Calculated properties

GGA-PBEsol predicts that In3PAs2 (space group Imm2) has a bulk elastic modulus of 59 GPa. GGA-PBEsol gives TiPtSe₂Te₂ (space group P3m1) (1 + 1 superlattice) a crystal density of 7.878 g/cc, a mean distance to the closest neighbouring atom of 2.603 angstrom, a cell parameter a of 3.767 angstrom, a unit cell dimension c of 11.25 angstrom, a mean Pt–neighbor distance (6 nearest neighbors) of 2.576 angstrom and a mean Ti–neighbor distance (6 nearest neighbors) of 2.679 angstrom.